formula  space group  case  method  remark  result
monoclinic Hg2OS  Cm  on the lattice of Cd2OS  LDA  -  density of states within about 0.2 eV of the Fermi energy 0.073 states/eV per atom
tetragonal AgInSn  P42/mmc  -  optB86b-vdW  -  density of states within about 0.2 eV of the Fermi energy 0.388 states/eV per atom
LaScNi4In2  P-6m2  -  GGA-PBEsol  -  density of states within about 0.2 eV of the Fermi energy 0.696 states/eV per atom; polycrystalline shear modulus in the Voigt-Reuss-Hill approximation 33.90 GPa; Hill Young's modulus E_H 91.19 GPa; elastic stiffness constant C11 164.0 GPa; elastic stiffness constant C12 102.5 GPa; elastic stiffness constant C13 65.08 GPa
PdCuNiSn2  P3m1  -  HISS  -  density of states within about 0.2 eV of the Fermi energy 0.224 states/eV per atom
tetragonal NbNi  P4/nmm  -  AM05  -  density of states within about 0.2 eV of the Fermi energy 0.752 states/eV per atom; mean Fermi velocity ⟨v_F⟩ 3.399 10⁵ m/s
tetragonal Ti2Ag  I4/mmm  -  LDA  -  density of states within about 0.2 eV of the Fermi energy 0.738 states/eV per atom; mean Fermi velocity ⟨v_F⟩ 3.153 10⁵ m/s
tetragonal InMg  P4/mmm  -  GGA-PBEsol  -  density of states within about 0.2 eV of the Fermi energy 0.390 states/eV per atom; direction-averaged Drude plasma frequency 9.632 eV; ω_p (basal plane) 9.847 eV; unscreened plasma frequency along c 9.186 eV; ρ_0λ averaged over transport directions 7.771 10⁻¹⁶ Ω m²; bulk resistivity × MFP, basal plane 7.525 10⁻¹⁶ Ω m²
tetragonal TiVSi  P4/nmm  -1% uniaxial strain along [100]  WC  -  density of states within about 0.2 eV of the Fermi energy 0.536 states/eV per atom
Ta2NbB4  Immm  on the lattice of Ta2VB4  r2SCAN+SOC  -  density of states within about 0.2 eV of the Fermi energy 0.247 states/eV per atom
tetragonal CaMg2Cu3  P4/mmm  -  HSE06  -  density of states within about 0.2 eV of the Fermi energy 0.322 states/eV per atom
hexagonal CaRh3SiGe  P-6m2  -  GGA-PBEsol  -  density of states within about 0.2 eV of the Fermi energy 0.372 states/eV per atom; polycrystalline shear modulus in the Voigt-Reuss-Hill approximation 86.90 GPa; Hill Young's modulus E_H 220.9 GPa; elastic stiffness constant C11 248.5 GPa; elastic stiffness constant C12 77.68 GPa; elastic stiffness constant C13 124.0 GPa
rhombohedral WRu3Si4  R3  -  BEEF-vdW  -  density of states within about 0.2 eV of the Fermi energy 0.601 states/eV per atom
rhombohedral Sc4PdNi2Cu  R-3m  -  r²SCAN  -  density of states within about 0.2 eV of the Fermi energy 0.618 states/eV per atom
tetragonal ZrNi2Si2  I4/mmm  -0.75% biaxial strain in the (110) plane  GGA-PBEsol  -  density of states within about 0.2 eV of the Fermi energy 0.578 states/eV per atom; strain energy per atom 1.555 meV per atom; average of the two in-plane principal stresses (tension taken as positive) -2.562 GPa
NbO  Pm-3m  +0.5% uniaxial strain along [111]  MS2  -  density of states within about 0.2 eV of the Fermi energy 0.356 states/eV per atom; strain energy per atom 0.249 meV per atom; σ (uniaxial, tension positive) 1.503 GPa
cubic RhCu7  Fm-3m  -  rSCAN  -  density of states within about 0.2 eV of the Fermi energy 0.435 states/eV per atom
TiTaIr2  Pm  on the lattice of ZrTaIr2  r²SCAN  -  density of states within about 0.2 eV of the Fermi energy 0.652 states/eV per atom; mean Fermi velocity ⟨v_F⟩ 3.440 10⁵ m/s; direction-averaged Drude plasma frequency 3.979 eV; ρ_0λ averaged over transport directions 12.85 10⁻¹⁶ Ω m²
hexagonal Cu3P  P6322  -  HSE06  -  density of states within about 0.2 eV of the Fermi energy 0.159 states/eV per atom
tetragonal Y3Ru2Au  P4/mmm  -  HSE06  doubtful  density of states within about 0.2 eV of the Fermi energy 0.411 states/eV per atom
Mo3AlGa2Sb3  Fmm2  -1.6% biaxial strain in the (100) plane  HISS  -  density of states within about 0.2 eV of the Fermi energy 0.044 states/eV per atom; strain energy per atom 11.96 meV per atom; average of the two in-plane principal stresses (tension taken as positive) -7.457 GPa
tetragonal CaMgBi  I4/mmm  -  HSE12+SOC  -  density of states within about 0.2 eV of the Fermi energy 0.157 states/eV per atom
Gd3AlC  Pm-3m  -  optB88-vdW+U+SOC  -  density of states within about 0.2 eV of the Fermi energy 0.518 states/eV per atom; largest single-site spin moment (m_max) 6.862 Bohr magnetons; magnitude of the largest atomic orbital magnetic moment 0.005 Bohr magnetons
tetragonal LaRuRh2B  P4/mmm  -  r²SCAN  -  density of states within about 0.2 eV of the Fermi energy 0.693 states/eV per atom; direction-averaged Drude plasma frequency 4.559 eV; ω_p (basal plane) 4.311 eV; unscreened plasma frequency along c 5.020 eV; ρ_0λ averaged over transport directions 11.11 10⁻¹⁶ Ω m²; bulk resistivity × MFP, basal plane 12.65 10⁻¹⁶ Ω m²
orthorhombic Nb4Ni  Fmmm  -  r²SCAN  -  density of states within about 0.2 eV of the Fermi energy 0.980 states/eV per atom